Calculated properties

r2SCAN+U+rVV10 predicts that Mn3Se4O12 [P-1] has a bulk elastic modulus of 29 GPa.
HSE06 predicts that U6PtSr5Ba12O36 [P-1] has a mean atomic volume of 17.0 Å³/atom.
r2SCAN+rVV10 gives the (10-3) surface plane of strontium calcium orthosilicate [P21/c] a surface energy per unit area of 1.13 J m⁻².
r²SCAN predicts that beryllium silicon nitride [P212121] has an elastic shear modulus of 161 GPa and a Young's modulus (Y) of 390 GPa.
r2SCAN+rVV10 predicts that Ta2Sc7RbB16O2 [P2/m] (remark: with most of the surface rearranged) has a surface area fraction of the dominant form on the equilibrium crystal shape of 96 %.
r²SCAN gives NaAgAl2F8 [P21/m] a net spin moment of 0.00 Bohr magnetons per atom.
r²SCAN predicts that Zr2ThGe2N [Pmmn] has a net spin moment of 0.00 Bohr magnetons per atom.
r²SCAN gives the (101) surface plane of Co2FeHf [P4/mmm] a surface energy per unit area of 2.46 J m⁻².
r²SCAN predicts that Nb3CsO6 [P63/mcm] has a formation enthalpy of -2.60 eV atom⁻¹.
HSE06 (on a learned potential's structures, which DFT didn't relax again where its forces were small, with any size correction from that potential's own relaxations, and in HSE06's lattice) predicts that Ca6GeO8 [Fm-3m] (ion: Cu, by: interstitial, directions: 1) has a copper interstitial migration energy along the most favorable pathway (HSE06) of 3.51 eV.
PBEsol gives Pt3BiSb2 [Cmcm] a net spin moment of 0.00 Bohr magnetons per atom.
r²SCAN gives Th3Ge5 [P-62m] a formation enthalpy of -0.68 eV atom⁻¹.
HSE06 predicts that Mg4As2Te [P63/mmc] has a calculated Eg^dir of 1.98 eV.
r2SCAN+rVV10 gives LiRbO [P4/nmm] a density of 4.04 g/cm3, an energy relative to competing phases of 20 meV atom⁻¹ and a cohesive energy of the solid of 3.32 eV atom⁻¹.
r2SCAN+rVV10 gives Ca3Cs4I10 [I4/mmm] a density of 3.98 g/cm3, an energy relative to competing phases of 26 meV atom⁻¹ and a cohesive energy of the solid of 3.25 eV atom⁻¹.
r²SCAN gives Pb2Cu5Hf8 [I4/mmm] a mean atomic volume of 19.1 Å³/atom.